Computed values

We ran GGA-PBEsol on GeSi7 (P-4m2) and found that its lowest zone-center optical phonon frequency (negative if imaginary) is 101.4 cm⁻¹, its average κL at 300 K is 53.02 W m⁻¹ K⁻¹, its κL perpendicular to c at 300 K is 59.84 W m⁻¹ K⁻¹, its lattice thermal conductivity parallel to c (300 K) is 39.36 W m⁻¹ K⁻¹ and its mean κ_lat of the monoisotopic crystal at T = 300 K is 57.76 W m⁻¹ K⁻¹.
We ran GFN1-xTB (tight binding) on CGe3 (P-4m2) and found that its lowest zone-center optical phonon frequency (negative if imaginary) is 77.81 cm⁻¹.
When CNNbTi (I41md) is calculated with PET-OMat-S (machine-learned potential), the lowest zone-center optical phonon frequency (negative if imaginary) is 164.1 cm⁻¹.
We ran GGA-PBEsol on AlGaP2 (P-4m2) and found that its lowest zone-center optical phonon frequency (negative if imaginary) is 117.7 cm⁻¹, its mean high-frequency relative permittivity is 9.498 and its n_avg (long-wavelength limit, mean over directions) is 3.082.